Calculated properties

HSE06 on r2SCAN geometries gives an O atom (neighbours Ga at 1.93 Å (which has 5 O), Zn at 1.93 Å (5 O), Zn at 1.96 Å (3 O), In at 2.54 Å (6 O); 2.88 Å from the defect) at interstitial H (charge -1; as H on metal; nearest metals Zn at 1.6 Å, Zn at 1.7 Å, In at 3.2 Å, In at 3.2 Å and Ga at 3.3 Å) in InGaZnO4 in the amorphous phase (remark: such values missed their lab check; a learned potential made the glass; usually not the lowest form at this charge; the sign means little, as η is near 1) a C_Q (e²qQ/h) of ¹⁷O of 1.33 MHz and an asymmetry ηQ of the quadrupole coupling tensor of 0.98.